Simulation summary

Crystal  Symmetry  System  Method  Remark  Result
MgAl2O4  I4_1/amd, no. 141  W_Mg center, 1-in-4 replacement  LDA  -  total magnetic moment per cell 3.973 μB; maximum spin magnetic moment on a single atom 2.895 μB
Ga4PAs2Sb  P-42m, no. 111  neutral As_Sb center, 32-site supercell, all Δμ = 0 relative to the elemental phases  PBEsol  -  ΔEf -0.64 eV
(1 0 0) YTi2Ir2 surface  I4/mmm, no. 139  slab thickness = 4.2 Å  r2SCAN  -  E_surf 1.80 J/m^2
Ru2NiB2  P4/mbm, no. 127  -  AM05  -  density of states within about 0.4 eV of the Fermi energy 0.647 states/eV per atom
MgY3N  Pm-3m, no. 221  -  vdW-DF3-opt2  -  density of states within about 0.4 eV of the Fermi energy 0.899 states/eV per atom
B2 RuAl  Pm-3m, no. 221  Gd_Ru center, with 25% gadolinium  PBEsol  -  density of states within about 0.4 eV of the Fermi energy 0.537 states/eV per atom; degree of spin polarisation around EF 0.22 %; total magnetic moment per cell 7.425 μB; maximum spin magnetic moment on a single atom 6.974 μB
Sc4Pt2CuZn  R-3m, no. 166  -  PBEsol  -  elastic modulus C33 196.9 GPa; elastic modulus C44 38.85 GPa; ν_VRH 0.339; longitudinal sound velocity vl (polycrystalline) 4.636 km s⁻¹; transverse wave speed cT in a polycrystalline solid 2.291 km s⁻¹; Debye temperature ΘD from the average sound velocity 296.5 K
MnIrCl6  C2  sheet, 2 layers  rev-vdW-DF2  -  electron affinity χ 6.25 eV
BaBiSb  C2/c, no. 15  -  SOGGA  -  density of states within about 0.4 eV of the Fermi energy 0.510 states/eV per atom; ΔE_mix vs. Fd-3m BaBi2 and Fd-3m BaSb2 4.910 meV atom⁻¹
HfGaF5  C2/c  Nb substituting for Hf, 1 in 4  PBEsol+U  -  total magnetic moment per cell 1 μB; maximum spin magnetic moment on a single atom 0.761 μB
(1 1 0) Ag4Sn surface  I4/m, no. 87  slab thickness = 13.8 Å  r2SCAN  -  electron work function 3.96 eV
Sc4P3S  Cmmm  -  LDA  doubtful: it includes the strain energy of another functional's geometry  formation enthalpy -1.75 eV per atom